DFT results

RPBE predicts that the point defect H_{i} in diamond-cubic Ge (at the measured lattice, charge +1, D3d symmetry) has a ⟨d(H–Ge)⟩ (defect H, 2 neighbors, 64-site cell, 1 k-point) of 1.655 angstrom.